Simulation summary

RPBE run on Bi2Te3-type In2Te3 (R-3m), (0001) surface finished: adsorption energy of CO by RPBE = -0.01 eV, adsorption energy of COOH by RPBE = 0.30 eV, adsorption energy of CO less that of COOH by RPBE = -0.31 eV
RPBE run on hexagonal Ni₆CaSi₄(202̄1) surface (#187) finished: adsorption energy of CO by RPBE = -1.62 eV
RPBE run on triclinic HgAu₄Pd₇ (#2) finished: adsorption energy of CO by RPBE = -1.24 eV, adsorption energy of COOH by RPBE = -0.30 eV, adsorption energy of CO less that of COOH by RPBE = -0.93 eV
RPBE run on tetragonal ZnMn₇N₂(001) surface (#123) finished: adsorption energy of CO by RPBE = -1.37 eV
RPBE run on monoclinic Pt₅S₄ (#14) finished: adsorption energy of CO by RPBE = -0.85 eV
RPBE run on hexagonal Ga₂Mo₂C(0001) surface (#194) finished: adsorption energy of CO by RPBE = -0.567 eV
RPBE run on orthorhombic GaPt₅Sc₆(001) surface (#65) finished: adsorption energy of CO by RPBE = -0.967 eV
RPBE run on monoclinic BiTl(001) surface (#11) (remark: relaxed again to a c axis 7% longer than its try's) finished: adsorption energy of CO by RPBE = -0.03 eV, adsorption energy of COOH by RPBE = 0.39 eV, adsorption energy of CO less that of COOH by RPBE = -0.42 eV
RPBE run on orthorhombic AlNbHf₂ (#63) (remark: −2.72 eV on another face) finished: adsorption energy of CO by RPBE = -2.253 eV
RPBE run on monoclinic Nb₂Ta₄C₅(101̄) surface (#12) finished: adsorption energy of CO by RPBE = -1.571 eV
RPBE run on rhombohedral AgGeAsSe(0001) surface (#160) (remark: relaxed again to a volume 10% larger than its try's) finished: adsorption energy of CO by RPBE = -0.22 eV
RPBE run on monoclinic Sn₄Ag₂Pd(201̄) surface (#12) (remark: relaxed again to a volume 9% larger than its try's) finished: adsorption energy of CO by RPBE = -0.01 eV, adsorption energy of COOH by RPBE = 0.06 eV, adsorption energy of CO less that of COOH by RPBE = -0.08 eV
RPBE run on monoclinic Pd₅Se₄(102̄) surface (#14) finished: adsorption energy of CO by RPBE = -0.66 eV, adsorption energy of COOH by RPBE = -0.15 eV, adsorption energy of CO less that of COOH by RPBE = -0.51 eV
RPBE run on TiCu6Zn (C2/m), (112) surface (remark: relaxed again to a volume 9% larger than its try's) finished: adsorption energy of CO by RPBE = -1.26 eV
RPBE run on rhombohedral Mo₂Ta₂C₃(101̄7) surface (#166), slab: large finished: adsorption energy of CO by RPBE = -1.50 eV
RPBE run on rhombohedral BiSnZnAs(011̄2) surface (#160) (remark: relaxed again to a volume 10% larger than its try's) finished: adsorption energy of CO by RPBE = -0.08 eV, adsorption energy of COOH by RPBE = -0.18 eV, adsorption energy of CO less that of COOH by RPBE = 0.09 eV
RPBE run on orthorhombic Pd₄GeSb(114) surface (#62) finished: adsorption energy of CO by RPBE = -1.05 eV, adsorption energy of COOH by RPBE = -0.22 eV, adsorption energy of CO less that of COOH by RPBE = -0.83 eV
RPBE run on orthorhombic V₂NbP(130) surface (#63) finished: adsorption energy of CO by RPBE = -2.70 eV
RPBE run on tetragonal AgZrMg(001) surface (#129) finished: adsorption energy of CO by RPBE = -0.28 eV
RPBE run on BiGa3Te2 (I4/mmm), (110) surface (remark: relaxed again to a volume 9% larger than its try's) finished: adsorption energy of CO by RPBE = -0.04 eV, adsorption energy of COOH by RPBE = 0.26 eV, adsorption energy of CO less that of COOH by RPBE = -0.30 eV
RPBE run on monoclinic Cr₂V₂C₃(100) surface (#12), slab: large finished: adsorption energy of CO by RPBE = -1.913 eV
RPBE run on monoclinic Bi₅Sn₂In₅ (#12) (remark: relaxed again to a volume 9% larger than its try's) finished: adsorption energy of CO by RPBE = 0.00 eV, adsorption energy of COOH by RPBE = 0.32 eV, adsorption energy of CO less that of COOH by RPBE = -0.32 eV
RPBE run on orthorhombic Rh₃La₂Si₅ (#72) (remark: −1.25 eV on another face) finished: adsorption energy of CO by RPBE = -0.842 eV
RPBE run on MgZnTe2 (P-4m2), (112) surface (remark: relaxed again to a volume 8% larger than its try's) finished: adsorption energy of CO by RPBE = -0.26 eV